DFT results

Cs2CdTe2(100) slab (space group Ibam, No. 72) by r2SCAN+rVV10 => surface energy γ 0.2 J/m²